Calculated properties

## free-standing (110) slab of tetragonal (P42/nmc) Hf$_{0.5}$Zr$_{0.5}$O$_2$ with 6 cation layers, Miller indices referred to a 3.6 × 3.6 × 5.2 Å cell, alternating Hf and Zr planes, 2 HCl adsorbed per 26 Å² cell on each surface
r2SCAN on r2SCAN+rVV10 geometries results
remark: not checked against measurements; it may have no barrier to the lower form; sensitive to the arrangement of H; only metastable
absolute vacuum-level difference between the two surfaces: 0.01 eV

## the gas-phase dissociation MnO3Cl → MnO3 + Cl
ωB97M-V//ωB97X-D3(BJ) results
remark: not checked against measurements; unsure, as CCSD(T) disagrees; the double hybrid and the other functionals disagree
bond dissociation energy (BDE) at 0 K: 2.12 eV

## wz-AlN with Si and compensating vacancies on 6.25% and 2.08% of the cation lattice sites, respectively, single-domain (0001) epitaxial film, +1% biaxial strain, alloy modeled by one Al$_{44}$Si$_3$N$_{48}$ SQS
DFT-LDA results
remark: not checked against measurements
stiffness tensor element c$_{11}$: 367 GPa
stiffness tensor element c$_{12}$: 125 GPa
stiffness tensor element c$_{13}$: 107 GPa
stiffness tensor element c$_{33}$: 329 GPa
stiffness tensor element c$_{44}$: 116 GPa

## C at the coincidence interface of Mo(110) with bcc Ta(110), one solute atom per 0.63 nm², matched at 9:8 surface cells, rotated by 19.5°, Ta strained by 1.1% and 1.1%
GGA-PBEsol results
remark: the same calculation in r2SCAN missed its lab check; an idealized interface, with no sites tried inside the Ta; an atom of the conductor has entered the other material
solute-induced change in the work of separation per solute atom in the Rice-Wang model, solute on the Mo side after fracture (negative = embrittling): -0.53 eV

## amorphous mixed oxide of indium, gallium and zinc in the atomic proportions 2:2:1, O atom (bonded to 1 In and 2 Ga; 2.40 Å from the defect) at interstitial H (charge +1; as a hydroxyl; nearest metals Ga at 2.4 Å, In at 2.6 Å, In at 2.7 Å, In at 3.0 Å and Ga at 3.3 Å)
r2SCAN meta-GGA results
remark: not checked against measurements; a learned potential made the glass; includes a lasting rearrangement of the glass; without the cell's charged background, about 0.2 eV higher per unit of positive charge; with the core hole its sign may differ
initial-state O 1s core-level binding energy shift relative to the O average in the defect-free film: -0.25 eV
ΔE$_B$(O 1s, initial state) with respect to the same site in the defect-free cell: -0.13 eV

## gallium nitride, F–F defect pair (FN–FN), most favourable atomic arrangement for each defect charge
r2SCAN meta-GGA results
remark: not checked against measurements
lowest eigenvalue of the elastic dipole tensor in charge state +2, with the Fermi level at the VBM (positive for lattice expansion): 6.6 eV
elastic dipole tensor, middle principal component, q = +2, E$_F$ at VBM, positive if the defect expands the lattice: 12.4 eV
P$_{max}$(q = +2, E$_F$ = E$_{VBM}$), largest eigenvalue of the elastic dipole tensor (positive = expansion): 23.6 eV

## α-phase Al$_2$O$_3$(0001) surface after hydroxylation, with an areal density of bridging OH of 15.3 nm⁻², reaction O-H* + O-Mg(C5H5)* → (O)2Mg* + CpH (later ligand exchange; following O-H* + MgCp2 → O-Mg(C5H5)* + CpH; the grafted Mg is bonded to one O and two OH of the surface), 1.37 nm² surface cell
RPBE//r2SCAN+rVV10 results
remark: r2SCAN+rVV10 missed its lab check on barriers
activation barrier: 0.93 eV
reverse activation barrier measured from the adsorbed final state: 0.21 eV
overall reaction barrier, maximum energy rise from any state to a subsequent state, including product desorption: 0.93 eV

## F_O in amorphous In-Ga-Zn-O (In:Ga:Zn = 4:2:3), host O site with Ga/Zn/Zn/In neighbours originally at 1.88/2.05/2.06/2.41 Å, E$_F$ at CB minimum, w.r.t. ½F$_2$ and ½O$_2$
DD-PBE0 results
remark: a learned potential made the glass; not checked against measurements; one site in one model
defect formation energy, q = +1: -0.06 eV
defect formation energy, q = -1: 0.43 eV